Relaxed structures from a DFT study of EtOH adsorbed on InP(100)-(2×2), ending in P dimers with one H each

They can include metastable forms and reference structures, such as a clean host or a free molecule. Learned potentials proposed many of the starting structures, and made any amorphous part.

A slab (C2H14In32OP40), relaxed in r2SCAN+rVV10 with the first 36 atoms held:
89
Lattice="11.7716 0 0 0 11.7716 0 0 0 35" pbc="T T F"
H 9.888 3.954 5
H 4.827 4.875 5
H 4.002 9.84 5
H 10.713 10.761 5
P 0.841 0.858 5.992
P 7.988 2.084 5.992
P 6.727 6.744 5.992
P 2.102 7.97 5.992
P 9.548 3.659 6.342
P 5.167 5.169 6.342
P 3.662 9.545 6.342
P 11.052 11.055 6.342
In 8.865 0.208 7.516
In 11.735 2.735 7.516
In 6.096 2.969 7.502
In 8.619 5.86 7.502
In 2.979 6.093 7.516
In 5.849 8.621 7.516
In 0.21 8.854 7.502
In 2.733 11.746 7.502
P 4.414 1.472 8.81
P 10.3 7.357 8.81
P 1.472 4.414 8.851
P 7.357 10.3 8.851
P 7.357 4.414 9.139
P 1.472 10.3 9.139
P 10.3 1.472 9.177
P 4.414 7.357 9.177
In 0 0 10.48
In 5.886 0 10.48
In 2.943 2.943 10.48
In 8.829 2.943 10.48
In 0 5.886 10.48
In 5.886 5.886 10.48
In 2.943 8.829 10.48
In 8.829 8.829 10.48
P 4.467 4.344 11.942
P 10.25 4.483 11.943
P 4.36 10.369 11.949
P 1.539 1.418 11.96
P 7.289 1.522 11.954
P 7.428 7.305 11.953
P 1.401 7.413 11.959
P 10.353 10.235 11.951
In 2.942 5.87 13.246
In 5.889 8.842 13.248
In 11.77 2.955 13.255
In 8.832 11.767 13.258
In 2.967 0.005 13.592
In 5.864 2.939 13.58
In 8.856 5.891 13.58
In 11.744 8.825 13.593
P 10.262 1.515 14.645
P 4.432 7.339 14.627
P 1.477 4.411 14.652
P 7.363 10.296 14.651
P 7.357 4.42 15.105
P 1.467 10.303 15.139
P 4.419 1.474 15.177
P 10.301 7.352 15.182
In 11.69 0.268 16.322
In 3.011 8.566 16.327
In 8.858 2.754 16.415
In 2.694 3.009 16.371
In 0.261 5.814 16.367
In 5.836 6.101 16.366
In 8.574 8.89 16.37
In 6.131 11.693 16.359
P 11.065 3.659 17.541
P 3.667 5.168 17.534
P 5.155 9.539 17.519
P 9.554 11.05 17.529
P 7.986 0.827 17.878
P 0.842 2.084 17.884
P 2.11 6.736 17.887
P 6.716 7.981 17.886
O 7.398 4.058 18.528
H 7.173 3.193 18.897
H 10.775 4.002 18.882
H 3.999 4.844 18.871
H 4.813 9.861 18.854
H 9.899 10.738 18.866
H 8.344 5.751 19.103
C 7.946 4.857 19.591
H 8.781 4.325 20.057
H 6.087 5.785 20.145
C 6.898 5.228 20.614
H 6.486 4.335 21.093
H 7.336 5.857 21.392

A slab (C2H14In32OP40), relaxed in r2SCAN+rVV10 with the first 36 atoms held:
89
Lattice="11.7716 0 0 0 11.7716 0 0 0 35" pbc="T T F"
H 9.888 3.954 5
H 4.827 4.875 5
H 4.002 9.84 5
H 10.713 10.761 5
P 0.841 0.858 5.992
P 7.988 2.084 5.992
P 6.727 6.744 5.992
P 2.102 7.97 5.992
P 9.548 3.659 6.342
P 5.167 5.169 6.342
P 3.662 9.545 6.342
P 11.052 11.055 6.342
In 8.865 0.208 7.516
In 11.735 2.735 7.516
In 6.096 2.969 7.502
In 8.619 5.86 7.502
In 2.979 6.093 7.516
In 5.849 8.621 7.516
In 0.21 8.854 7.502
In 2.733 11.746 7.502
P 4.414 1.472 8.81
P 10.3 7.357 8.81
P 1.472 4.414 8.851
P 7.357 10.3 8.851
P 7.357 4.414 9.139
P 1.472 10.3 9.139
P 10.3 1.472 9.177
P 4.414 7.357 9.177
In 0 0 10.48
In 5.886 0 10.48
In 2.943 2.943 10.48
In 8.829 2.943 10.48
In 0 5.886 10.48
In 5.886 5.886 10.48
In 2.943 8.829 10.48
In 8.829 8.829 10.48
P 4.466 4.345 11.942
P 10.25 4.483 11.943
P 4.36 10.369 11.95
P 1.54 1.417 11.96
P 7.288 1.522 11.954
P 7.427 7.306 11.953
P 1.402 7.412 11.96
P 10.354 10.233 11.95
In 2.942 5.871 13.25
In -0.001 2.955 13.253
In 5.887 8.839 13.251
In 8.83 11.764 13.255
In 2.967 0.004 13.593
In 5.861 2.938 13.579
In 8.856 5.892 13.578
In 11.745 8.825 13.594
P 10.268 1.507 14.64
P 4.438 7.332 14.633
P 1.473 4.412 14.653
P 7.361 10.296 14.652
P 7.358 4.419 15.1
P 1.469 10.301 15.141
P 4.417 1.474 15.179
P 10.299 7.353 15.182
In 11.69 0.265 16.326
In 3.014 8.562 16.328
In 8.861 2.748 16.398
In 2.689 3.009 16.372
In 0.257 5.816 16.37
In 5.843 6.093 16.378
In 8.574 8.891 16.37
In 6.132 11.694 16.361
P 11.057 3.66 17.54
P 3.665 5.167 17.535
P 5.158 9.537 17.522
P 9.55 11.053 17.53
P 7.986 0.836 17.878
P 0.836 2.087 17.887
P 2.109 6.735 17.888
P 6.72 7.98 17.89
O 7.304 4.115 18.495
H 7.014 3.252 18.819
H 10.754 3.996 18.881
H 3.993 4.84 18.873
H 4.814 9.858 18.857
H 9.893 10.74 18.867
H 8.313 5.725 19.185
C 7.864 4.825 19.613
H 8.664 4.226 20.062
H 6.045 5.818 20.187
C 6.812 5.185 20.636
H 6.34 4.286 21.041
H 7.262 5.731 21.467

A slab (C2H14In32OP40), relaxed in r2SCAN+rVV10 with the first 36 atoms held:
89
Lattice="11.7716 0 0 0 11.7716 0 0 0 35" pbc="T T F"
H 9.888 3.954 5
H 4.827 4.875 5
H 4.002 9.84 5
H 10.713 10.761 5
P 0.841 0.858 5.992
P 7.988 2.084 5.992
P 6.727 6.744 5.992
P 2.102 7.97 5.992
P 9.548 3.659 6.342
P 5.167 5.169 6.342
P 3.662 9.545 6.342
P 11.052 11.055 6.342
In 8.865 0.208 7.516
In 11.735 2.735 7.516
In 6.096 2.969 7.502
In 8.619 5.86 7.502
In 2.979 6.093 7.516
In 5.849 8.621 7.516
In 0.21 8.854 7.502
In 2.733 11.746 7.502
P 4.414 1.472 8.81
P 10.3 7.357 8.81
P 1.472 4.414 8.851
P 7.357 10.3 8.851
P 7.357 4.414 9.139
P 1.472 10.3 9.139
P 10.3 1.472 9.177
P 4.414 7.357 9.177
In 0 0 10.48
In 5.886 0 10.48
In 2.943 2.943 10.48
In 8.829 2.943 10.48
In 0 5.886 10.48
In 5.886 5.886 10.48
In 2.943 8.829 10.48
In 8.829 8.829 10.48
P 4.471 4.341 11.945
P 10.35 10.233 11.944
P 4.358 10.375 11.945
P 1.536 1.425 11.953
P 7.291 1.525 11.963
P 10.248 4.48 11.954
P 7.431 7.302 11.954
P 1.399 7.412 11.956
In 2.932 5.86 13.238
In 5.899 8.854 13.237
In 11.765 2.945 13.265
In 8.836 11.763 13.26
In 2.96 0.017 13.581
In 5.861 2.937 13.594
In 8.854 5.893 13.594
In 11.743 8.829 13.584
P 4.43 7.344 14.595
P 10.35 1.417 14.659
P 1.464 4.416 14.659
P 7.354 10.309 14.655
P 7.364 4.409 15.139
P 1.472 10.307 15.11
P 4.401 1.482 15.182
P 10.292 7.371 15.182
In 8.91 2.671 16.322
In 5.823 6.14 16.337
In 3.024 8.598 16.283
In 2.68 3.02 16.382
In 0.233 5.82 16.363
In 8.575 8.916 16.381
In 6.126 11.714 16.365
In 11.732 0.176 16.455
P 11.046 3.654 17.532
P 3.653 5.202 17.534
P 5.162 9.541 17.511
P 9.512 11.077 17.565
P 2.093 6.775 17.848
P 7.959 0.876 17.886
P 0.843 2.105 17.916
P 6.719 7.98 17.883
H 1.103 9.177 18.544
O 0.701 10.058 18.549
H 4.808 9.852 18.844
H 10.692 3.979 18.864
H 3.985 4.903 18.878
H 9.802 10.738 18.905
H 2.734 11.509 19.546
C 0.82 10.589 19.878
H 0.266 11.529 19.861
H 2.823 9.891 20.273
C 2.263 10.83 20.259
H 0.329 9.915 20.588
H 2.328 11.278 21.253

A slab (C2H14In32OP40), relaxed in r2SCAN+rVV10 with the first 36 atoms held:
89
Lattice="11.7716 0 0 0 11.7716 0 0 0 35" pbc="T T F"
H 9.888 3.954 5
H 4.827 4.875 5
H 4.002 9.84 5
H 10.713 10.761 5
P 0.841 0.858 5.992
P 7.988 2.084 5.992
P 6.727 6.744 5.992
P 2.102 7.97 5.992
P 9.548 3.659 6.342
P 5.167 5.169 6.342
P 3.662 9.545 6.342
P 11.052 11.055 6.342
In 8.865 0.208 7.516
In 11.735 2.735 7.516
In 6.096 2.969 7.502
In 8.619 5.86 7.502
In 2.979 6.093 7.516
In 5.849 8.621 7.516
In 0.21 8.854 7.502
In 2.733 11.746 7.502
P 4.414 1.472 8.81
P 10.3 7.357 8.81
P 1.472 4.414 8.851
P 7.357 10.3 8.851
P 7.357 4.414 9.139
P 1.472 10.3 9.139
P 10.3 1.472 9.177
P 4.414 7.357 9.177
In 0 0 10.48
In 5.886 0 10.48
In 2.943 2.943 10.48
In 8.829 2.943 10.48
In 0 5.886 10.48
In 5.886 5.886 10.48
In 2.943 8.829 10.48
In 8.829 8.829 10.48
P 4.465 4.345 11.942
P 10.25 4.483 11.942
P 10.355 10.232 11.95
P 1.541 1.416 11.96
P 7.288 1.521 11.954
P 7.426 7.307 11.952
P 1.403 7.412 11.961
P 4.361 10.368 11.951
In 0 2.955 13.251
In 2.944 5.872 13.253
In 5.885 8.837 13.254
In 8.828 11.76 13.254
In 2.967 0.003 13.595
In 5.859 2.937 13.578
In 8.855 5.893 13.575
In 11.746 8.824 13.594
P 10.273 1.499 14.636
P 4.444 7.323 14.639
P 1.472 4.413 14.653
P 7.36 10.294 14.654
P 7.358 4.417 15.094
P 1.471 10.298 15.143
P 4.416 1.474 15.182
P 10.298 7.353 15.18
In 11.691 0.262 16.329
In 3.019 8.559 16.328
In 8.862 2.741 16.381
In 2.685 3.009 16.373
In 0.254 5.816 16.369
In 5.849 6.082 16.393
In 8.573 8.889 16.373
In 6.133 11.692 16.364
P 11.049 3.661 17.537
P 3.66 5.166 17.538
P 5.162 9.53 17.527
P 9.548 11.054 17.531
P 7.987 0.842 17.879
P 0.83 2.088 17.887
P 2.105 6.735 17.888
P 6.725 7.974 17.897
O 7.173 4.139 18.447
H 6.804 3.284 18.704
H 10.741 3.994 18.877
H 3.984 4.839 18.877
H 4.817 9.851 18.862
H 9.891 10.743 18.869
H 8.283 5.612 19.268
C 7.768 4.716 19.622
H 8.518 4.027 20.024
H 6.019 5.789 20.263
C 6.733 5.07 20.665
H 6.193 4.179 20.994
H 7.212 5.514 21.539
